According to r2SCAN+rVV10, the reaction Si-O + NH3 → Si-NH2 + H-O of one molecule with one Si-O bond in amorphous TiSi2O6 (at one 1.61 Å bond picked for a low product, with the attacked Si bonded to 4 O, and the leaving O to 1 Si and 1 Ti at an angle of 159° to the bond, at the transition state) (remark: a learned potential made the glass; other bonds change too; the highest of 3 saddles) has a Si···O separation of the attacked centre and the leaving atom of 3.21 Å, an interatomic distance from the attacked Si center to the N of the reacting molecule of 1.72 Å, a r(N_mol···H_transferred) of 1.47 Å and a distance between the leaving-group oxygen and the transferring hydrogen of 1.07 Å.